Formula; Case; Functional; Remark; BE(Al 2p3/2) relative to E_vac of the surface prior to adsorption (single-line experimental calibration) [eV]
bare α-Al2O3(0001); "surface Al atom (bonded to 3 O, and to N of the adsorbate; 0.3 Å above the adsorbate-free surface's top heavy atom; one of 3 alike) beside intact adsorbed Zr(NEtMe)4, coverage 0.73 per nm²"; HSE06 ΔSCF on r2SCAN+rVV10 geometries; "its lab check passed, but had no case like this; its calibration, in a metal, may not carry over"; 77.93